First-principles data

| Crystal | Case | Theory | Remark | Result |
|---|---|---|---|---|
| am-InGaZnO₄ with a surface OH concentration of 6.9 per nm² | surface O atom (bonded to H and Zn, and to Al of the adsorbate; 1.5 Å below the adsorbate-free surface's top heavy atom) beside reacted AlEt3 (split into C4H10Al (on O) and C2H5 (on Ga)), 0.86 nm⁻² coverage | PBEsol ΔSCF on r2SCAN+rVV10 geometries | its lab check passed, but had no case like this; one small patch, and a learned potential made the glass; the surface is metastable, as it has a lower form; other products may be lower | core-level O 1s binding energy (from the vacuum level of the adsorbate-free surface, calibrated to one measured line) 536.63 eV; core-level O 1s binding-energy shift (relative to the substrate's own line) 1.99 eV |
| net ALD reaction Mo(C₆H₆)₂(g) + 2 SiH₄(g) → MoSi₂(s) + 4 H₂(g) + 2 C₆H₆(g) | - | ωB97M(2) with measured sublimation enthalpies and rev-vdW-DF2's formation energy of the solid | the same calculation in ωB97M-V missed its lab check | reaction enthalpy at 298 K -3.07 eV |
| wurtzite GaN with In on 33.3% of the cation sites | (0001) film at -3% biaxial strain, one quasi-random Ga32In16N48 cell, lowest unconstrained path found for polarization reversal in 48 formula units | r2SCAN+rVV10 | not checked against measurements | switching barrier 122.1 meV per formula unit |
| nitrogen-containing [1-10] symmetric tilt boundary Σ11(113) in bcc molybdenum | interstitial solute, N/A = 3.04 nm⁻² | r2SCAN + Landauer transport | this method missed its lab check on pure metals' clean boundaries; may not be converged | specific resistance added to the clean boundary's 0.074 fΩ m²; specific resistance 0.931 fΩ m²; mean electron reflection probability 53.2 %; Landauer conductance per area 0.5711 ×10¹⁵ S/m² |